{"compound": "alpha-Al2O3", "space_group": "R-3c", "system": "interstitial H, net spin 0 μB at charge +1 and 1 μB at charge 0", "method": "r2SCAN", "remark": "one charge is never the lowest (negative U); one vibration describes it poorly; from an extrapolated curve; such barriers missed their lab check, and real ones can be far lower", "ΔEb for electron capture, q = +1 (classical, from potential energy curves along the configuration coordinate) [eV]": 0.50, "Eb (Marcus), electron capture, q = +1 [eV]": 0.25}
{"compound": "B-Nb2O5", "space_group": "C2/c", "system": "interstitial Li", "method": "r2SCAN with HSE06 band edges", "remark": "a lower state may be missing; such peaks were too low in GaN", "PL peak position for radiative hole capture by the 0 charge state [eV]": 3.20}
{"compound": "transition state of the gas-phase oxygen transfer WOCl4 + CO → WCl4 + CO2", "system": "on the triplet surface", "method": "ωB97X-D3(BJ)", "breaking tungsten–oxygen bond distance [angstrom]": 1.93, "MBO(W–O) for the breaking bond": 1.06, "length of the forming C–O bond [angstrom]": 2.17, "forming-bond C-O Mayer BO": 0.19}
{"compound": "dissociative attachment process e + MnCl₂ → Cl⁻ + MnCl in the gas phase", "method": "ωB97M-V//ωB97X-D3(BJ)", "remark": "not checked against measurements", "thermochemical onset at 0 K [eV]": 1.02}
{"compound": "elemental silicon", "system": "interstitial nitrogen paired with interstitial oxygen, charge 0, spin 1/2, about Cs symmetry, nucleus: N with 3 Si at 1.72 to 1.75 Å, part of the defect, 1.72 Å from the atom with the most spin", "method": "r2SCAN on HSE06 geometries", "remark": "this charge is never the stable one", "¹⁴N nuclear quadrupole coupling constant [MHz]": -2.08, "Voronoi spin population of the atom [electrons]": 0.021}
{"compound": "gaseous MoCl3(PMe3)2⁻", "system": "triplet, anion of: trichlorobis(trimethylphosphine)molybdenum", "method": "ωB97X-D3(BJ)", "Hirshfeld charge on Mo [e]": 0.22, "min. signed Hirshfeld charge on one Cl atom [e]": -0.45, "highest Hirshfeld charge on any Cl atom [e]": -0.37, "least positive Hirshfeld charge on one trimethylphosphine ligand [e]": -0.04, "most positive Hirshfeld charge on one trimethylphosphine ligand [e]": 0.02, "Hirshfeld spin population on the Mo atom": 1.59}
{"compound": "the reaction CH2CH* → CH2* + CH* on N/Ti-terminated TiN(100)", "method": "r2SCAN+rVV10//rev-vdW-DF2", "remark": "the same calculation in rev-vdW-DF2 missed its lab check", "activation energy from the adsorbed reactant [eV]": 2.26}
{"compound": "germanium", "system": "Sbᵢ diffusion, path: the lowest for long-range travel, charge +1", "method": "r2SCAN", "remark": "a rival form or path lies close; this method missed its lab check", "migration energy Em at ΔV/V0 = -1.5% (hydrostatic) [eV]": 0.820, "migration energy Em at ΔV/V0 = +1.5% (hydrostatic) [eV]": 0.774, "Em at -2% biaxial (001) in-plane strain, most favourable orientation [eV]": 0.780, "Em at +2% biaxial (001) in-plane strain, most favourable orientation [eV]": 0.645, "Em under [110] uniaxial stress at -1% strain (most favourable orientation) [eV]": 0.768, "Em under [110] uniaxial stress at +1% strain (most favourable orientation) [eV]": 0.730}
{"compound": "diffusion of chlorine along the Σ3 (111)[11̄0] symmetrical tilt grain boundary in body-centered cubic molybdenum", "method": "RPBE", "remark": "the same calculation in r2SCAN missed its lab check", "migration energy of the Cl interstitial or interstitialcy along [11̄0] [eV]": 1.25, "migration energy of the Cl interstitial or interstitialcy along [112̄] [eV]": 1.27}
{"compound": "hexafluoroacetylacetone (enol) adsorbed on amorphous SiO2 with 4.1 Si-CH3 per nm²", "system": "coverage 0.69 per nm², reacted: C6H5O2F6 (with CH3 from the surface, on Si)", "method": "ωB97M-V//r2SCAN+rVV10", "remark": "not checked against measurements; one small patch, and a learned potential made the glass; other products may be lower", "reactive adsorption energy from the gas (negative if exothermic) [eV]": -1.80}
{"compound": "amorphous indium gallium oxide (In:Ga = 3:1 in atomic ratio) with interstitial hydrogen", "system": "site average", "method": "DD-PBE0", "remark": "a learned potential made the glass; not checked against measurements; some of its traps are shallow in r2SCAN, and may ionise in a larger cell", "(-1/+1) defect level below the bottom of the conduction band [eV]": -0.66, "+1/-1 defect level depth below the conduction band edge (positive = below EC), after any hop to a lower-energy site in each charge state [eV]": -0.66, "level depth EC − ε(+1/-1) with charge -1 limited to the hydride form [eV]": -0.93}
{"compound": "the gas-phase reaction Rh(CH2CHCH2)(CO)2 → Rh(CH2CHCH2)(CO) + CO", "method": "PBE0-D3(BJ)", "remark": "not checked against measurements", "reaction enthalpy at 298 K [kJ/mol]": 199.0, "entropy of reaction at 298 K and 1 bar [J/(mol K)]": 156}
{"compound": "non-defect O atom near the interface of a-InGaZn₄O₇ with an a-Al₂O₃ overlayer", "system": "0.2 Å into the amorphous InGaZn4O7 from interface 2, total charge +1, reaction: O-H → H on another O, sought towards the channel's middle", "method": "HSE06 + transition-state theory with a kT/h prefactor", "remark": "one path at one site in one model; may include a change elsewhere in the stack; not checked against measurements", "log10 of the ZPE-corrected forward rate constant in s⁻¹ at 125 °C": 4.6, "log10 of the ZPE-corrected forward rate constant in s⁻¹ at 400 °C": 8.2, "zero-point-corrected log10 of the reverse reaction rate in s⁻¹ at 125 °C": 9.6, "zero-point-corrected log10 of the reverse reaction rate in s⁻¹ at 400 °C": 11.2}
{"compound": "reaction Ru(Me-amd)* + H* → Ru* + HMe-amd* on Ru(0001)", "system": "HMe-amd: N,N'-dimethylacetamidine, Me-amd: N,N'-dimethylacetamidinate", "method": "optB88-vdW//rev-vdW-DF2", "remark": "this method puts whole depositions too far uphill", "reaction energy for separately adsorbed reactants and products [eV]": 0.15}
{"compound": "6-cation-layer unsupported (001) slab of anatase TiO₂ (space group I41/amd)", "system": "double-sided adsorption, 8 H₂O per side per (2×2) cell of 57 Å²", "method": "one-shot HSE06 on r2SCAN+rVV10 orbitals and geometries", "remark": "not checked against measurements; some molecules are loosely bound and turn easily; sensitive to the arrangement of H; one-shot gaps come out too wide in this compound; the k-mesh can miss a band edge", "electron affinity from the bulk CBM, averaged over both surfaces [eV]": 3.06}
{"compound": "amorphous 1:3:6 indium-gallium-zinc oxide", "system": "Zn atom (neighbours O at 1.88, 1.97 and 1.99 Å; nearest metal Zn at 2.84 Å; 2.11 Å from the defect) at an O vacancy (charge +1; the missing O was bonded to 4 Zn; nearest metals Zn at 1.8 Å, Zn at 2.1 Å, Zn at 2.7 Å, Zn at 2.8 Å and Ga at 3.5 Å)", "method": "LAK on r2SCAN geometries", "remark": "not checked against measurements; a learned potential made the glass; the isotropic part lacks core polarization; this form is never the stable one in HSE06", "a_iso(⁶⁷Zn) [MHz]": 205, "⁶⁷Zn hyperfine principal value (smallest in magnitude) [MHz]": 193, "⁶⁷Zn HFC tensor principal value of intermediate magnitude [MHz]": 196, "principal value of A(⁶⁷Zn) with the largest magnitude [MHz]": 225}
{"compound": "bare cubic TaN(100), distorted", "system": "F atom (in C4F6; bonded to C; F-C 1.29 Å; one of 2 alike) of reacted octafluorocyclobutane (split into C4F6 (on Ta) and 2 × F (on Ta)), coverage 0.65 per nm²", "method": "r2SCAN+rVV10", "remark": "the thin slab distorts; the surface is metastable, as it has a lower form; other products may be lower", "vertical offset Δz from the highest non-H atom of the pre-adsorption surface [angstrom]": 3.9}
{"compound": "amorphous InGaZnO₄ generated with a cooling rate of 270 K/ps", "system": "O atom (bonded to 1 In and 2 Zn; 2.70 Å from the defect) at an O vacancy (charge 0; the missing O was bonded to 1 In, 1 Ga and 1 Zn; nearest metals Zn at 1.3 Å, Ga at 2.0 Å, In at 2.4 Å, Ga at 3.2 Å and Ga at 3.5 Å)", "method": "LAK on r2SCAN geometries", "remark": "such values missed their lab check; a learned potential made the glass", "electric quadrupole coupling constant C_Q of the O-17 nucleus [MHz]": 3.90}
{"compound": "amorphous Si3N4 with 4.3 NH2 and 4.3 NH per nm²", "system": "etch step (*N)3Si(NH2) + H2O(g) → (*N)3Si(OH) + NH3(g) (H2O replacing NH2), at the Si that starts bonded to N at 1.72, N at 1.75, N at 1.77 and N at 1.77 Å, whose 1.72 Å bond breaks, 1.16 nm² cell", "method": "r2SCAN+rVV10", "remark": "one patch of a glass that a learned potential made; one site of one small amorphous model; the surface is metastable, as it has a lower form", "slab valence band maximum (VBM) including surface states, relative to vacuum, before reaction [eV]": -4.52, "vacuum-referenced lowest unoccupied eigenvalue of the slab prior to the step [eV]": -0.78}
{"compound": "aqueous conversion of [Ce(C2H3O2)(OH)(H2O)5]⁺ (distorted dodecahedral, doublet, ligand bound by 2 carboxyl O) to [Ce(C2H3O2)(OH)(H2O)3]⁺ (pentagonal pyramidal, doublet, ligand bound by 2 carboxyl O)", "system": "balanced by liquid water; ligand, in any protonation state: acetate", "method": "ωB97M-V/SMD//B3LYP-D4 with no outer waters", "remark": "not checked against measurements", "Gibbs energy change under standard-state conditions at 25 °C [kJ/mol]": 2.0}
{"compound": "ferroelectric orthorhombic hafnium(IV) oxide", "system": "interstitial magnesium, Δμi = 0 for all elements, relative to the elemental phases", "method": "rev-vdW-DF2 with HSE06 band edges", "remark": "a lower state may be missing; not checked against measurements", "formation energy (EF = Eg/2) [eV]": 1.42, "lowest-formation-energy charge state at midgap [e]": 2}
{"compound": "gas-phase reaction Mo(OtBu)4 → Mo(OH)(OtBu)3 + Me2C=CH2", "method": "r2SCAN-D4//PBE0-D3(BJ)", "remark": "not checked against measurements; a ground state's spin is unsure", "reaction enthalpy at 298 K [kJ/mol]": 65.5}
{"compound": "adsorbate-free Pt(111)", "system": "one impact of a neutral 4 eV Xe atom, polar angle of incidence 45°, impact parameters of 1.34 Å and 1.03 Å with respect to two first-layer Pt atoms, surface temperature 0 K, depth counted downward from the top host atom", "method": "r2SCAN molecular dynamics", "remark": "one trajectory, not a mean", "depth of the projectile at t = 1.3 fs [angstrom]": -4.39, "depth of the projectile at t = 27.2 fs [angstrom]": -3.93, "depth of the projectile at t = 53.6 fs [angstrom]": -3.47, "depth of the projectile at t = 80 fs [angstrom]": -3.00, "depth of the projectile at t = 107 fs [angstrom]": -2.55, "depth of the projectile at t = 136.1 fs [angstrom]": -2.14}
{"compound": "single Mo adatom on the Co(0001) surface whose outermost layer is one-quarter Sn", "method": "RPBE", "remark": "the adatom is metastable, as it's lower once it enters or rearranges the surface; the added element's arrangement is assumed", "energy change when the adatom swaps with a surface atom [eV]": -1.328}